DFT results

| Compound | System | Theory | Remark | Result |
|---|---|---|---|---|
| fluorinated wz-ZnO(10-10) (11.9 F/nm²) with adsorbed H2S | non-dissociative adsorption, θ = 0.75 nm⁻² | r2SCAN+rVV10 | the surface is metastable, as it has a lower form; a bond of the surface opens | net Bader charge on the adsorbate 0.20 e; vacuum level shift on adsorption -0.84 eV |
| iPrOH adsorbed on amorphous Al2O3 with 7.2 F per nm² | non-dissociative adsorption, θ = 0.90 nm⁻² | r2SCAN+rVV10 | one small patch, and a learned potential made the glass; the surface is metastable, as it has a lower form | net Bader charge on the adsorbate 0.04 e; vacuum level shift on adsorption -1.16 eV |
| Ru(EtCp)2 adsorbed on hydroxylated monoclinic HfO2(-111), with 2.3 terminal OH and 2.3 bridging OH per nm² | non-dissociative adsorption, θ = 0.76 nm⁻² | r2SCAN+rVV10 | - | net Bader charge on the adsorbate 0.03 e; vacuum level shift on adsorption -0.43 eV |
| CHCC adsorbed on Si-terminated tetragonal MoSi2(112) | - | rev-vdW-DF2 | - | net Bader charge on the adsorbate -2.31 e; work function change on adsorption (one adsorbate per 1.24 nm²) -0.12 eV; highest harmonic wavenumber of the adsorbate 3060 cm-1 |
| AlHCp adsorbed on Al/Ir-terminated IrAl(110) | - | rev-vdW-DF2 | - | net Bader charge on the adsorbate 0.30 e; work function change on adsorption (one adsorbate per 1.02 nm²) -0.68 eV; highest harmonic wavenumber of the adsorbate 3071 cm-1 |
| CH2CHCCH2_ads on iridium (211) | - | rev-vdW-DF2 | - | net Bader charge on the adsorbate -0.25 e; work function change on adsorption (one adsorbate per 1.09 nm²) -0.56 eV; highest harmonic wavenumber of the adsorbate 3113 cm-1 |
| H2 adsorbed on Rh(111) with a precoverage of 3.0 CH2CHCH2 nm⁻² | surface cell area 1.01 nm² | rev-vdW-DF2 | an adsorbed state may be short-lived; it may split as it lands | net Bader charge on the adsorbate 0.01 e; work function change on adsorption -0.07 eV; highest harmonic wavenumber of the adsorbate 2269 cm-1 |
| CCCHCHCCC adsorbed on Ru(0001) | - | rev-vdW-DF2 | - | net Bader charge on the adsorbate -1.54 e; work function change on adsorption (one adsorbate per 1.02 nm²) -0.48 eV; highest harmonic wavenumber of the adsorbate 3046 cm-1 |
| SiH4 on α-quartz SiO2(0001) with 9.7 geminal silanols per nm² | non-dissociative adsorption, θ = 0.70 nm⁻² | r2SCAN+rVV10 | - | net Bader charge on the adsorbate 0.01 e; vacuum level shift on adsorption -0.03 eV |
| CH3CH(C)NC(CH3)N_ads on cobalt (0001) | - | rev-vdW-DF2 | - | net Bader charge on the adsorbate -1.05 e; work function change on adsorption (one adsorbate per 0.85 nm²) -0.37 eV; highest harmonic wavenumber of the adsorbate 3059 cm-1 |
| Co(EtCp) adsorbed on Si-terminated CoSi2(111) precovered with 16.1 Si per nm² | surface cell area 1.49 nm² | rev-vdW-DF2 | - | net Bader charge on the adsorbate -0.04 e; work function change on adsorption -0.93 eV; highest harmonic wavenumber of the adsorbate 3139 cm-1 |
| Mo(C2H4)Br3_ads on molybdenum (110) | - | rev-vdW-DF2 | some starts fell apart, so it may be short-lived | net Bader charge on the adsorbate -1.86 e; work function change on adsorption (one adsorbate per 1.12 nm²) -0.71 eV; highest harmonic wavenumber of the adsorbate 2968 cm-1 |